Calculated properties

When ReNi2 (space group Cmcm, No. 63) is calculated with optB86b-vdW, the volume is 11.9 Å³ per atom. When SrZnCl4 (space group I41/a, No. 88) is calculated with optB88-vdW, the volume is 25.6 Å³ per atom. We ran r2SCAN meta-GGA on BaCaAg2Sn2 (space group C2, No. 5) and found that its volume is 27.6 Å³ per atom. We ran rVV10 on In2AlGaTe4 (space group I-42m, No. 121) and found that its volume is 31.8 Å³ per atom. When Cs6OPo2 (space group P-3m1) is calculated with DFT (PBEsol), the volume is 42.6 Å³ per atom. We ran DFT (PBEsol) on KGaGeSeS3 (space group P1) and found that its volume is 26.4 Å³ per atom. When BiSe2S3F (space group P1) is calculated with PET-MAD-S 1.6+D3(BJ) (machine-learned potential), the volume is 24.6 Å³ per atom. When InAl2NP2 (space group I-4m2, No. 119) (under uniaxial strain of -4.5% in the [001] direction) is calculated with MACE-MPA-0 (machine-learned potential), the volume is 17.8 Å³ per atom.